Computed values

Compound; Space group; Method; Result
CuSc5Se4; I4/m; r²SCAN; "optical reflectivity R at 450 nm 30 %; optical reflectivity R at 550 nm 36 %; optical reflectivity R at 633 nm 42 %; optical reflectivity R at 650 nm 43 %"
TiTa2B4; Immm; r²SCAN; E_f -0.97 eV/atom
AgPtSe4; Imma; r²SCAN+rVV10; DOS at EF with SOC 0.32 per eV per atom
Hf2CuN; Cmcm; r²SCAN; bulk modulus 181 GPa
Ba3La4O9; R3; r²SCAN; "shear modulus G 31.2 GPa; Young's modulus 84.2 GPa; Poisson ratio 0.35; volumetric mass density 5.83 g/cm³; bulk modulus B 93.6 GPa; Ranganathan–Ostoja-Starzewski anisotropy index 0.44"
Mg14MnCrO16; Pmmm; r²SCAN+U; E_f -2.88 eV/atom
HfV4Mo5; P4/mmm; r²SCAN; "minimum vanadium–molybdenum bond distance d_min 2.63 Å; minimum hafnium–molybdenum bond distance d_min 2.86 Å"
Ag6BiF12; P-1; r²SCAN; "Pugh's ratio B/G 4.93; compressional wave velocity 3.27 km s⁻¹; vt 1.30 km s⁻¹; mean sound velocity vm 1.48 km s⁻¹; Debye temperature 177 K; κph,min 0.53 W/m·K"